Simulation summary

r2SCAN run on Zr5Ta3Rh (Imm2) finished: formation energy = 0.0 eV/atom
PBEsol run on chalcopyrite CuInS2 (I-42d), Bi substituting for S, 1 in 16 finished: substitution energy = 2.2 eV
HSE06 run on YIrGe (Pnma), neutral point defect V_Ir, calculated in a cell of 24 atoms finished: density of states within about 0.4 eV of the Fermi level = 0.332 states/eV per atom
PBEsol run on Zr6C2N (P42/mnm), (001) facet, film thickness 10.0 Å finished: work function = 3.2 eV
HSE06 run on InGa3P3As (R3m), (11-20) facet, film thickness 9.9 Å finished: ionization energy = 5.5 eV
PBEsol run on PdNiIn4 (Fmmm) finished: density of states within about 0.4 eV of the Fermi level = 0.453 states/eV per atom
r2SCAN run on Ti3Sn (Pm-3n), In substituting for Sn, 1 in 8 finished: density of states within about 0.4 eV of the Fermi level = 1.419 states/eV per atom
HSE12 run on HfNb2V3N6 (P3m1), neutral Hf vacancy, 48-atom cell finished: density of states within about 0.4 eV of the Fermi level = 0.185 states/eV per atom